Within r²SCAN+rVV10, LiCuUTe3 (P21/m) is found to have a states at the Fermi level per eV per atom of its element (Cu 3d) of 0.035, a states at the Fermi level per eV per atom of its element (U 6d) of 0.085, a states at the Fermi level per eV per atom of its element (U 5f) of 0.98, a states at the Fermi level per eV per atom of its element (Te 5s) of 0.004 and a states at the Fermi level per eV per atom of its element (Te 5p) of 0.082. Within DFT-r2SCAN, Pt3Bi2Sb2 (P2_1/c) is found to have a states at the Fermi level per eV per atom of its element (Pt 5d) of 0.26, a states at the Fermi level per eV per atom of its element (Bi 6s) of 0.046, a states at the Fermi level per eV per atom of its element (Bi 6p) of 0.37, a states at the Fermi level per eV per atom of its element (Sb 5s) of 0.067 and a states at the Fermi level per eV per atom of its element (Sb 5p) of 0.44. Within DFT-r2SCAN, Ca8Zn2Ga (C2/m) is found to have a states at the Fermi level per eV per atom of its element (Ca 3d) of 0.49, a states at the Fermi level per eV per atom of its element (Zn 3d) of 0.003, a states at the Fermi level per eV per atom of its element (Ga 4s) of 0.012 and a states at the Fermi level per eV per atom of its element (Ga 4p) of 0.48. Sc6GeTe2 (Pnma) was studied in DFT-r2SCAN, where its states at the Fermi level per eV per atom of its element (Sc 3d) equals 0.85, its states at the Fermi level per eV per atom of its element (Ge 4s) equals 0.004, its states at the Fermi level per eV per atom of its element (Ge 4p) equals 0.060, its states at the Fermi level per eV per atom of its element (Te 5s) equals 0.004 and its states at the Fermi level per eV per atom of its element (Te 5p) equals 0.037. Sc2Nb4Si3C3 (C2/c) was studied in DFT-r2SCAN, where its states at the Fermi level per eV per atom of its element (Sc 3d) equals 0.35, its states at the Fermi level per eV per atom of its element (Nb 4d) equals 0.61, its states at the Fermi level per eV per atom of its element (Si 3p) equals 0.20 and its states at the Fermi level per eV per atom of its element (C 2p) equals 0.079. Within DFT-r2SCAN, Co2Ni4Zn (C2/m) is found to have a states at the Fermi level per eV per atom of its element (Co 3d) of 0.76, a states at the Fermi level per eV per atom of its element (Ni 3d) of 0.84 and a states at the Fermi level per eV per atom of its element (Zn 3d) of 0.019. Within DFT-r2SCAN, TaNb9 (P4/mmm) is found to have a states at the Fermi level per eV per atom of its element (Ta 5d) of 1.16 and a states at the Fermi level per eV per atom of its element (Nb 4d) of 1.19. Within DFT-r2SCAN, Ni8Al (I4/mmm) is found to have a states at the Fermi level per eV per atom of its element (Ni 3d) of 0.85 and a states at the Fermi level per eV per atom of its element (Al 3p) of 0.16. Within DFT-r2SCAN, Pd5Ga3 (Pbam) is found to have a states at the Fermi level per eV per atom of its element (Pd 4d) of 0.31, a states at the Fermi level per eV per atom of its element (Ga 4s) of 0.047 and a states at the Fermi level per eV per atom of its element (Ga 4p) of 0.39. Nb2MoRu5B2 (P4/mbm) was studied in DFT-r2SCAN, where its states at the Fermi level per eV per atom of its element (Nb 4d) equals 0.39, its states at the Fermi level per eV per atom of its element (Mo 4d) equals 0.73, its states at the Fermi level per eV per atom of its element (Ru 4d) equals 0.22 and its states at the Fermi level per eV per atom of its element (B 2p) equals 0.030. Sr3Th2UN6 (C2/m) was studied in DFT-r2SCAN, where its states at the Fermi level per eV per atom of its element (Sr 4d) equals 0.44, its states at the Fermi level per eV per atom of its element (Th 6d) equals 0.40, its states at the Fermi level per eV per atom of its element (Th 5f) equals 0.059, its states at the Fermi level per eV per atom of its element (U 6d) equals 0.12, its states at the Fermi level per eV per atom of its element (U 5f) equals 0.74 and its states at the Fermi level per eV per atom of its element (N 2p) equals 0.023. Within DFT-r2SCAN, ZrNi4Si2 (P4_2/mnm) is found to have a states at the Fermi level per eV per atom of its element (Zr 4d) of 0.96, a states at the Fermi level per eV per atom of its element (Ni 3d) of 0.72 and a states at the Fermi level per eV per atom of its element (Si 3p) of 0.37. FePd9Ga2 (P4/mmm) was studied in DFT-r2SCAN, where its states at the Fermi level per eV per atom of its element (Fe 3d) equals 0.44, its states at the Fermi level per eV per atom of its element (Pd 4d) equals 0.72, its states at the Fermi level per eV per atom of its element (Ga 4s) equals 0.15 and its states at the Fermi level per eV per atom of its element (Ga 4p) equals 0.14. MgCu5 (Cmmm) was studied in DFT-r2SCAN, where its states at the Fermi level per eV per atom of its element (Cu 3d) equals 0.090. Within r²SCAN+rVV10, BiSn4S7 (Cm) is found to have a states at the Fermi level per eV per atom of its element (Bi 6s) of 0.037, a states at the Fermi level per eV per atom of its element (Bi 6p) of 0.23, a states at the Fermi level per eV per atom of its element (Sn 5s) of 0.29, a states at the Fermi level per eV per atom of its element (Sn 5p) of 0.058 and a states at the Fermi level per eV per atom of its element (S 3p) of 0.28. Hf4GaSiC2 (P-6m2) was studied in DFT-r2SCAN, where its states at the Fermi level per eV per atom of its element (Hf 5d) equals 0.48, its states at the Fermi level per eV per atom of its element (Ga 4s) equals 0.019, its states at the Fermi level per eV per atom of its element (Ga 4p) equals 0.16, its states at the Fermi level per eV per atom of its element (Si 3p) equals 0.19 and its states at the Fermi level per eV per atom of its element (C 2p) equals 0.044. Within DFT-r2SCAN, Ti6O (Cmmm) is found to have a states at the Fermi level per eV per atom of its element (Ti 3d) of 0.73 and a states at the Fermi level per eV per atom of its element (O 2p) of 0.043. Within DFT-r2SCAN, ZrCo2Si2 (I4/mmm) is found to have a states at the Fermi level per eV per atom of its element (Zr 4d) of 0.67, a states at the Fermi level per eV per atom of its element (Co 3d) of 0.51 and a states at the Fermi level per eV per atom of its element (Si 3p) of 0.11. Within DFT-r2SCAN, ordered Ta0.5Nb0.5Pd2 (Pmmm) is found to have a states at the Fermi level per eV per atom of its element (Ta 5d) of 0.93, a states at the Fermi level per eV per atom of its element (Nb 4d) of 1.06 and a states at the Fermi level per eV per atom of its element (Pd 4d) of 0.23. NaDyPd6O8 (Pm-3) was studied in DFT-r2SCAN, where its states at the Fermi level per eV per atom of its element (Dy 5d) equals 0.004, its states at the Fermi level per eV per atom of its element (Pd 4d) equals 0.28 and its states at the Fermi level per eV per atom of its element (O 2p) equals 0.053. Within DFT-r2SCAN, Nb2VW (P4/mmm) is found to have a states at the Fermi level per eV per atom of its element (Nb 4d) of 0.64, a states at the Fermi level per eV per atom of its element (V 3d) of 0.99 and a states at the Fermi level per eV per atom of its element (W 5d) of 0.46. Within DFT-r2SCAN, Zr2Ir5Ga (Pbam) is found to have a states at the Fermi level per eV per atom of its element (Zr 4d) of 0.13, a states at the Fermi level per eV per atom of its element (Ir 5d) of 0.66, a states at the Fermi level per eV per atom of its element (Ga 4s) of 0.018 and a states at the Fermi level per eV per atom of its element (Ga 4p) of 0.11. Within r²SCAN+rVV10, K2YbCuCl6 (Fm-3m) is found to have a states at the Fermi level per eV per atom of its element (Yb 5d) of 0.022, a states at the Fermi level per eV per atom of its element (Yb 4f) of 2.55, a states at the Fermi level per eV per atom of its element (Cu 3d) of 1.71 and a states at the Fermi level per eV per atom of its element (Cl 3p) of 0.12. Y2MgZrO (P4/mmm) was studied in DFT-r2SCAN, where its states at the Fermi level per eV per atom of its element (Y 4d) equals 0.71, its states at the Fermi level per eV per atom of its element (Zr 4d) equals 1.18 and its states at the Fermi level per eV per atom of its element (O 2p) equals 0.049. Within DFT-r2SCAN, HfVGa (Imma) is found to have a states at the Fermi level per eV per atom of its element (Hf 5d) of 0.82, a states at the Fermi level per eV per atom of its element (V 3d) of 0.59, a states at the Fermi level per eV per atom of its element (Ga 4s) of 0.013 and a states at the Fermi level per eV per atom of its element (Ga 4p) of 0.11. Within DFT-r2SCAN, AuGe (Fddd) is found to have a states at the Fermi level per eV per atom of its element (Au 5d) of 0.12, a states at the Fermi level per eV per atom of its element (Ge 4s) of 0.070 and a states at the Fermi level per eV per atom of its element (Ge 4p) of 0.55. Within DFT-r2SCAN, HfZr3O (Pm-3m) is found to have a states at the Fermi level per eV per atom of its element (Hf 5d) of 0.91, a states at the Fermi level per eV per atom of its element (Zr 4d) of 0.62 and a states at the Fermi level per eV per atom of its element (O 2p) of 0.031. ordered Ta0.5Nb2.5Ir (P-4m2) was studied in DFT-r2SCAN, where its states at the Fermi level per eV per atom of its element (Ta 5d) equals 0.39, its states at the Fermi level per eV per atom of its element (Nb 4d) equals 0.51 and its states at the Fermi level per eV per atom of its element (Ir 5d) equals 0.30. SrAmHfTiO6 (F-43m) was studied in r²SCAN+U, where its states at the Fermi level per eV per atom of its element (Sr 4d) equals 0.001, its states at the Fermi level per eV per atom of its element (Am 6d) equals 0.006, its states at the Fermi level per eV per atom of its element (Am 5f) equals 0.57, its states at the Fermi level per eV per atom of its element (Hf 5d) equals 0.007, its states at the Fermi level per eV per atom of its element (Ti 3d) equals 0.023 and its states at the Fermi level per eV per atom of its element (O 2p) equals 0.007. Within DFT-r2SCAN, La2PdZn7 (P-4m2) is found to have a states at the Fermi level per eV per atom of its element (La 5d) of 1.51, a states at the Fermi level per eV per atom of its element (La 4f) of 0.12, a states at the Fermi level per eV per atom of its element (Pd 4d) of 0.20 and a states at the Fermi level per eV per atom of its element (Zn 3d) of 0.011. La8As3Se4S (R-3m) was studied in r²SCAN+rVV10, where its states at the Fermi level per eV per atom of its element (La 5d) equals 0.53, its states at the Fermi level per eV per atom of its element (La 4f) equals 0.10, its states at the Fermi level per eV per atom of its element (As 4s) equals 0.001, its states at the Fermi level per eV per atom of its element (As 4p) equals 0.060, its states at the Fermi level per eV per atom of its element (Se 4p) equals 0.053 and its states at the Fermi level per eV per atom of its element (S 3p) equals 0.032. Within DFT-r2SCAN, Ba2In4GaSn3 (P-4m2) is found to have a states at the Fermi level per eV per atom of its element (Sn 5p) of 0.16.